α-quartz SiO2, (C_{O} + K_{i}) complex, net spin moment: 1 μB for charge +2, 2 μB for charge +1, metastable defect configuration for charge +1 by r2SCAN (remark: it has rearranged away from the named sites; a lower electronic state was found; one vibration describes it poorly; from an extrapolated curve; such values missed their lab check) -> mean number of phonons emitted (Huang–Rhys factor) on relaxing in charge state +2 from the charge +1 geometry 45
HfO2 on Ge(001), O atom (bonded to 2 Hf at 1.95 to 2.01 Å with an angle of 166°; 3.6 Å from the defect's centre; 2.5 Å into the amorphous HfO2 from the interface) at a Ge dangling bond (backed by two Ge and one O) with added Cl (charge 0; 0.1 Å into the amorphous HfO2 from the interface) in a stack by HSE06 ΔSCF (remark: atoms' shifts narrowly missed their lab check; one small model of the interface) -> ΔE_B(O 1s) relative to the same atom in the defect-free system -0.42 eV
wurtzite AlN co-doped with Ca (16.7% of cation sites) and Hf (16.7% of cation sites), film orientation (0001), biaxial strain +1%, one Al32Ca8Hf8N48 SQS, switching path: uniform, via layered hexagonal by r2SCAN (remark: not checked against measurements) -> barrier height for polarization switching 262.1 meV per formula unit, energy of the switched state referenced to the as-built state, dopants staying on the same sites -14.6 meV per formula unit, spontaneous polarization P_s (half the switched charge along c) 106.8 μC/cm2
AlP (F-43m) with C on 1.56% of the P sites (3.8×10²⁰ cm⁻³), periodic array of neutral dopants, at the undoped r2SCAN lattice, no spin-orbit coupling by TASK on r2SCAN geometries (remark: not checked against measurements) -> depth of E_F below the valence-band edge for rigid undoped-host bands with the same hole count 0.082 eV, DOS at the Fermi level in the rigid-band approximation (undoped host, same hole density) 6.8e+21 per eV per cm³
interstitial H near the interface of HfO2/SiO2 on Si(110), 3.4 Å into the Si from interface 1, the upper (110) face of Si against SiO2, bonded to 2 Si at charge +1, bonded to 1 Si at charge -1 by HISS (remark: one site in one model; its depth differs with its charge; the same calculation in HSE06 missed its lab check) -> spacing of the (q/q−1) and (q+1/q) charge transition levels, U_eff = ε(q/q−1) − ε(q+1/q), at q = 0 0.07 eV
IrSi (space group Pnma), vacancy-assisted Be migration, at a Si lattice site with a paired Si vacancy, cell axes ordered b < a < c, rich limits bounded by the pure elements or by spontaneously forming vacancies, no competing compounds included by PBEsol on r2SCAN geometries (remark: the same calculation in r2SCAN missed its lab check; diffusion in real samples may be far faster) -> Ir-rich activation energy for diffusion via equilibrium vacancies 2.95 eV, Si-rich activation energy for diffusion via equilibrium vacancies 4.41 eV
bare non-crystalline Al2O3, surface Al atom (bonded to 3 O, and to Cl of the adsorbate; 0.1 Å below the adsorbate-free surface's top heavy atom) beside reacted SiH2Cl2 (split into ClH2Si (on O) and Cl (on Al)), coverage 0.90 × 10¹⁴ cm⁻² by r2SCAN ΔSCF on r2SCAN+rVV10 geometries (remark: its lab check passed, but had no case like this; one small patch, and a learned potential made the glass; its calibration, in a metal, may not carry over; other products may be lower) -> BE(Al 2p3/2) relative to E_vac of the surface prior to adsorption (single-line experimental calibration) 79.92 eV
Ru (space group P63/mmc), solute W on the (0001) surface, unreconstructed, with the B step (close-packed, with a triangular microfacet), on the vicinal (01-19) surface with terraces 10.5 Å wide on average, between A and B steps in turn, one W per 8.1 Å of step, with W in place of a step-edge Ru atom by r2SCAN+rVV10 on rescaled PBEsol geometries -> W magnetic moment 0.0 μB
HfO2(-111) (monoclinic, hydroxylated, 2.3 terminal OH + 2.3 bridging OH + 2.3 H2O per nm²), O atom (bonded to H and C; donating an H bond to O) of intact adsorbed HCOOH, coverage 0.76 × 10¹⁴ cm⁻² by r2SCAN ΔSCF on r2SCAN+rVV10 geometries (remark: not checked against measurements; at best metastable, as a reacted form is lower) -> binding-energy shift ΔE_b of the O 1s photoemission peak, taking O attached to both H and C in gas-phase HCOOH as zero -2.55 eV, initial-state effect on the oxygen 1s binding-energy shift with respect to O bound to H and C in gas-phase HCOOH -0.56 eV, final-state effect on the O 1s CLS relative to gaseous HCOOH (O bonded to H and C) -1.99 eV
(0001)-oriented wurtzite GaN between short-circuited nitrogen-terminated VN(111) electrodes, 8 cation layers, mismatch taken up by straining the rock-salt VN, abrupt interfaces, no domain walls by RPBE on r2SCAN+rVV10 geometries (remark: the same calculation in HSE06 missed its lab check; an electrode reconstructed; sensitive to spin; in GaN, electron barriers came out too high and hole barriers too low) -> φ_Bn at the interface where P points from the electrode into the film 0.70 eV, n-type SBH (polarization into the interface) 0.95 eV, Φ_p (P pointing away from the interface) 1.33 eV, E_F − E_V at the interface that the polarisation points towards 1.07 eV
ZrSi2 (space group Cmcm), Cr_{Zr} defect, Δμ_i ≤ 0 and vacancy E_f ≥ 0 as the only bounds on the rich limits, no limits from other compounds by PBEsol on r2SCAN geometries (remark: not checked against measurements; may not be converged with the cell's size) -> Cr impurity formation energy in the Zr-rich limit, referenced to bulk Cr 3.01 eV, Cr impurity formation energy in the Si-rich limit, referenced to bulk Cr 0.73 eV
amorphous ternary oxide containing indium and gallium in a mole ratio of 3 to 1, In atom (bonded to 6 O; 2.93 Å from the defect) at interstitial H (charge -1; as a hydroxyl; nearest metals In at 2.3 Å, In at 2.4 Å, In at 2.7 Å, In at 2.9 Å and In at 2.9 Å) by HSE06 on r2SCAN geometries (remark: such values missed their lab check, which had only other elements; a learned potential made the glass; metals trap two of the electrons, and in HSE06 such forms are almost never as stable as charge +1) -> quadrupole coupling constant C_Q of ¹¹⁵In 241 MHz